Computed values

Sn at the [1-100](11-21) STGB in hcp Ru (tilt axis [1-100], boundary plane (11-21)), substitutional at a Ru site 0.7 Å from the GB plane, one solute per 0.84 nm²
functional: r2SCAN meta-GGA
remark: this method missed its lab check
energy change on moving the solute from a substitutional site in bulk Ru to the segregation site: -0.53 eV